First-principles data

| compound | system | theory | remark | result |
|---|---|---|---|---|
| perovskite SrTiO3 with 1 Sr replaced by Na and 1 Ti by Nb in a supercell of 8 formula units | one quasi-random cell, stress-free, space group Cm, pseudocubic axes a ≤ b ≤ c, single domain at 0 K and fixed strain | r2SCAN+rVV10 with PBEsol's Born charges and ε∞ | this method missed its lab check; a very soft mode makes the permittivity uncertain along one axis; the cell is polar, so this may be a frozen ferroelectric's response; its force constants are noisier than usual; omits the quantum motion that keeps real SrTiO3 non-polar | mean static relative permittivity 137; static ε_r (E ∥ a) 111; static κ along the b axis 149; static ε_r along c 149 |
| monoclinic (P21/c) Hf0.5Zr0.5O2 with Ca on 3.12% of the cation sites and Ta on 6.25% of the cation sites | stress-free, one quasi-random Zr15Hf14Ta2CaO64 cell | HSE06 hybrid DFT | - | ε_r^S (static, mean) 18.6; lowest principal clamped static permittivity ε^S 15.4; intermediate principal value of the clamped static dielectric tensor 19.3; ε_max^S (static, largest principal value) 21.1 |
| holmium-doped HfO2, monoclinic P21/c polymorph, 6.25% cation-site substitution, 1.56% of O sites vacant as compensation | fully relaxed, single Hf30Ho2O63 SQS | DFT (PBEsol) | - | ε_r^S (static, mean) 17.9; lowest principal clamped static permittivity ε^S 15.1; intermediate principal value of the clamped static dielectric tensor 18.4; ε_max^S (static, largest principal value) 20.2 |
| polar orthorhombic (Pca21) Hf0.5Zr0.5O2 with Ge on 6.25% of the cation sites and Ce on 6.25% of the cation sites | stress-free, one quasi-random Hf14Zr14Ge2Ce2O64 cell | r2SCAN meta-GGA | - | ε_r^S (static, mean) 27.1; ε_11^S (static, a = long axis) 21.2; clamped static relative permittivity along b 29.8; ε_33^S (static, polar axis c) 30.3 |
| tetragonal (P42/nmc) ZrO2 with Ca on 6.25% of the cation sites and compensating vacancies on 3.12% of the O sites | clamped to the polar phase's (001) plane at 0% biaxial strain, in its own lowest orientation, one quasi-random Zr30Ca2O62 cell | r2SCAN meta-GGA | the same calculation in r2SCAN+rVV10 missed its lab check; the tetragonal cell is distorted, and is tetragonal only on average | ε_r^S (static, mean) 33.1; out-of-plane static permittivity at constant strain, with the four-fold axis perpendicular to the film 30.0; lowest principal clamped static permittivity ε^S 28.0; intermediate principal value of the clamped static dielectric tensor 31.7; ε_max^S (static, largest principal value) 39.7 |
| vacancy-compensated, anion-doped Pca2₁ ZrO2 with C on 3.12% of anion sites and 3.12% of O sites empty | no external stress, supercell composition Zr32C2O60 | DFT-LDA | - | ε_r^S (static, mean) 27.1; ε_11^S (static, a = long axis) 22.4; clamped static relative permittivity along b 28.1; ε_33^S (static, polar axis c) 30.7 |
| Sr/W co-substituted Pca2₁ HfO2 (Sr on 6.25% of cation sites, W on 6.25% of cation sites) | fully relaxed, single Hf28Sr2W2O64 SQS | r2SCAN+rVV10 | - | ε_r^S (static, mean) 23.5; ε_11^S (static, a = long axis) 20.4; clamped static relative permittivity along b 25.8; ε_33^S (static, polar axis c) 24.1 |
| La,Sc-codoped polar orthorhombic (Pca2_1) ZrO2 with La on 3.12% and Sc on 3.12% of the cation sites and compensating vacancies on 1.56% of the O sites | fully relaxed, single Zr30LaScO63 SQS | r2SCAN meta-GGA | - | ε_r^S (static, mean) 26.4; ε_11^S (static, a = long axis) 22.5; clamped static relative permittivity along b 27.5; ε_33^S (static, polar axis c) 29.1 |